crystal, symmetry, theory, result
RbPaGeO5, "C2/c, No. 15", DFT-HSE06, calculated minimum direct band gap 5.22 eV; bandgap calculated with spin–orbit coupling (SOC) 4.87 eV; calculated minimum direct band gap with spin-orbit coupling 4.87 eV
CaMnIn2Cl6, "R-3, No. 148", DFT-HSE06, calculated minimum direct band gap 4.41 eV